First-principles data

r2SCAN+rVV10//rev-vdW-DF2 run on RuO4 on the (0001) surface of ruthenium precovered with 5.9 oxygen atoms per nm², in-plane cell area 1.02 nm² (remark: the same calculation in rev-vdW-DF2 missed its lab check on clean surfaces; a bond is so stretched that an adsorbate may be little more than its pieces; an adsorbed state may be short-lived; a ligand has nearly left the adsorbed molecule; it may split as it lands) finished: weakening of adsorption relative to the clean surface (positive if weaker) = 1.30 eV
r2SCAN+rVV10//rev-vdW-DF2 run on MoO2Br2 on the (110) surface of molybdenum precovered with 10.7 silicon atoms per nm², in-plane cell area 1.12 nm² (remark: the same calculation in rev-vdW-DF2 missed its lab check on clean surfaces; an adsorbed state may be short-lived; it may split as it lands) finished: weakening of adsorption relative to the clean surface (positive if weaker) = 3.16 eV